Calculated properties

| formula | symmetry | theory | energy of formation [eV per atom] |
|---|---|---|---|
| Cs2PdH6 | Fm-3m, No. 225 | r2SCAN | -0.29 |
| Cs4Fe3F10 | Cmce, No. 64 | r2SCAN+U | -2.78 |
| Ca5Al5Sn | P-6m2, No. 187 | r2SCAN | -0.43 |
| Ce2OsRhAs2O2 | P-4m2, No. 115 | r2SCAN | -2.02 |
| ZnCoSi2O6 | Pbca | r2SCAN+U | -2.46 |
| Ra2EuWO6 | Fm-3m, No. 225 | r2SCAN | -2.96 |
| YPtSi2 | Cmcm, No. 63 | r2SCAN | -1.05 |
| PdF4 (palladium tetrafluoride) | Fdd2, No. 43 | r2SCAN | -1.36 |
| Y2In3Ge3 | Pmmm | r2SCAN | -0.44 |
| Ca8As5At | I-4, No. 82 | r2SCAN+rVV10 | -1.42 |
| CaLa3Pd4 | Im-3m, No. 229 | r2SCAN | -0.77 |
| Ga5Al | Cmmm, No. 65 | r2SCAN | 0.13 |
| NbCrP | P-62m, No. 189 | r2SCAN | -0.74 |
| Hf3CBi2 | Immm, No. 71 | r2SCAN+rVV10 | -0.51 |
| Tb2Ge2O7 (terbium pyrogermanate) | P41212, No. 92 | r2SCAN | -2.85 |
| ZnIrF6 | P-31c | r2SCAN | -2.01 |